{"formula": "KLi6UO6", "sg": "R-3m", "xc": "r²SCAN+U", "elastic constant C11 [GPa]": 157, "elastic constant C12 [GPa]": 69.7, "elastic constant C13 [GPa]": 43.8, "elastic constant C33 [GPa]": 189, "elastic constant C44 [GPa]": 41.7, "elastic constant C14 [GPa]": 18.4}